First-principles data

[r2SCAN] MgZn3Se4 (space group P-43m), Nb on Mg's site, an ordered alloy (remark: the spin is unsure): μ_Nb in the PAW sphere at defect charge state q = 0 = 1.92 Bohr magnetons